Calculated properties

the reaction N2H4* → 2 NH2* on Ru(0001) precovered with 1.3 chd per nm², 1.59 nm² cell, chd: 1,3-cyclohexadiene / rev-vdW-DF2 (remark: the search may have missed a lower arrangement of the layer) / N···N distance in the TS, breaking bond: 1.85 Å / magnitude of the imaginary frequency at the transition state in the rigid-slab approximation: 424 cm^-1 / net adsorbate charge at the transition state from Bader analysis: -0.11 e / ZPE correction to Ea,fwd: -0.10 eV